Formula; Space group; Functional; Result; measured
ordered CuGa₀.₅Al₀.₅Te₂; Pmn2₁, #31; r2SCAN; formation energy -0.37 eV/atom; -
AlGaS₃; P31c, #159; r²SCAN+rVV10; "density 3.17 g/cm³; energy above competing phases 16 meV/atom; cohesive energy 4.23 eV/atom"; -
Y₁₂RbGe₁₀Te₂; Cmmm, #65; r2SCAN; "density 5.72 g/cm³; cohesive energy 4.78 eV/atom; states at Fermi level 0.481 per eV per atom"; -
SrTa2O6; P4/m; HSE06; calculated band gap 3.97 eV; SrTa2O6 (phase not stated): band gap = 4.4 eV (powder)